Task: estimate the SevenNet-l3i5 (machine-learned potential) result for LaBiTi2O6 in P4/mmm.
Answer: Hill-averaged shear modulus G_H 42.55 GPa, polycrystalline Young's modulus (Hill) 117.1 GPa, elastic stiffness coefficient c11 279.3 GPa, elastic stiffness coefficient c12 111.7 GPa, elastic stiffness coefficient c13 103.5 GPa and elastic stiffness coefficient c33 232.3 GPa

Task: estimate the DFT (PBE) result for monoclinic LaVAs2Cl2 in Pm, no. 6.
Answer: CBM effective mass 0.54 m_e

Q: What does DFT (PBEsol) give for Cd2HgS3 in I-4m2 (remark: without LO-TO splitting)?
A: The highest Γ-point phonon frequency is 282 cm⁻¹.

Q: What does r2SCAN meta-GGA give for monoclinic In2GeSiO7 in Cm, no. 8 (+0.75% biaxial strain in the (100) plane)?
A: The computed E_g is 3.14 eV.